DFT results

an optimally tuned hybrid with spin-orbit coupling predicts that Ba2 Cl1 Cs1 S4 Sn1 (space group P2_1/c, No. 14) (structure relaxed with r2SCAN+rVV10) has a theoretical min. direct gap of 4.64 eV.